{"formula": "Mg5TiAl2", "sg": "C222", "xc": "MACE-MPA-0 (machine-learned potential)", "remark": "without LO-TO splitting", "top zone-centre optical mode [cm-1]": 268}
{"formula": "MgCr2O5", "sg": "Cmcm", "xc": "DFT (PBEsol)", "average volume per atom [Å³ per atom]": 12.3}